| formula | space group | system | theory | remark | result | measured |
|---|---|---|---|---|---|---|
| MnP-type GeNi | - | (100) surface plane, 10.6 Å thin film | PET-OMat-S (machine-learned potential) | - | surface energy 1.63 J/m² | - |
| trigonal ordered InP0.5Sb0.5 | P3m1, trigonal | - | PBE | - | shear modulus (Hill average) 22.12 GPa; Young's modulus (Hill average) 56.94 GPa; elastic constant C11 74.87 GPa; elastic constant C12 32.83 GPa; elastic constant C13 23.33 GPa; elastic constant C33 92.94 GPa | - |
| monoclinic O3PdSe | P21/m, monoclinic | 2D sheet, number of layers: 2 | optB88-vdW | - | ionization potential 5.30 eV | - |
| tetragonal O3W | P4/ncc, tetragonal | (100) surface plane, 10.5 Å thin film | PBEsol | - | theoretical band gap 1.45 eV | bulk O3W (P21/c): band gap = 2.7 eV |
| orthorhombic HfN3TiZr | Imm2, orthorhombic | (010) surface plane, 4.5 Å thin film | r2SCAN+rVV10 | doubtful | density of states within about 0.2 eV of the Fermi level 0.457 states/eV per atom | - |
| hexagonal HfSe | P-6m2, hexagonal | (11-20) surface plane, 7.0 Å thin film | rSCAN | doubtful: it includes the strain energy of another functional's geometry | surface energy 1.52 J/m² | - |
| monoclinic MoS3Se3W2 | Cm, monoclinic | 2D sheet, 1-layer | HSE06 | - | theoretical band gap 2.30 eV | - |
| tetragonal AgAlTe2 | I-42d, tetragonal | (110) surface plane, 13.2 Å thin film | PBEsol+D3(BJ) | - | electron affinity 3.80 eV | - |
| monoclinic ordered W0.5Mo0.5Si2 | C2/m, monoclinic | (100) surface plane, 7.9 Å thin film | PBEsol | - | work function 4.57 eV | - |
| MgO | - | (110) film, about 8 Å thick | PBE | - | ionization potential 5.40 eV | - |
| monoclinic Sb2Ta | C2/m, monoclinic | (001) surface plane, 7.1 Å thin film | PBEsol | - | mean distance to the nearest neighbour 2.805 Å; distance between the film's outermost nuclei 5.446 Å; shortest distance between two atoms 2.788 Å | - |
| cubic InNa | Pm-3m, cubic | - | LAK | - | density of states within about 0.4 eV of the Fermi level 0.454 states/eV per atom | - |